compound & space group & case & theory & remark & result \\
\hline
RbNa2Sc3Se6 & Cm & - & PBEsol & - & elastic Debye temperature θ_D 267.2 K \\
Li2GeSSe2 & Cmc2_1 & - & optB88-vdW & - & cell volume per atom 23 A^3/atom \\
Pd3Al & P6_3/mmc & at the lattice parameters of Ag3Al & r2SCAN & - & mean nearest-neighbour distance 2.834 Å; mean distance d_avg of the 12 nearest atoms from the Pd site 2.869 Å \\
Ag2Ga2S3Te & C2 & -1.5% biaxial strain in the (001) plane & HSE06 & - & theoretical lowest direct bandgap 1.978 eV; E_strain 2.488 meV atom⁻¹; mean in-plane normal stress in the tension-positive convention -1.126 GPa \\
Ti5Ir & P4/mmm & - & rSCAN & doubtful: it includes the strain energy of another functional's geometry & ΔE_f -0.3 eV per atom \\
CaZn4S4Se & R3m & - & r2SCAN & - & frequency of the lowest Γ-point optical mode (negative values denote imaginary frequencies) 14.99 cm^-1; average ε_∞ 5.226; mean long-wavelength refractive index 2.286 \\
MgRuO4 & Pnc2 & -0.8% equibiaxial strain in (001) & HSE06 & doubtful & theoretical bandgap energy 0.9 eV \\
Sc2SbTe & P4/mmm & - & r2SCAN & - & product of resistivity and electron mean free path in the ab plane 17.67 10⁻¹⁶ Ω m²; ρλ along the c-axis 17.50 10⁻¹⁶ Ω m²; energy relative to the R-3m phase 5.94 meV atom⁻¹ \\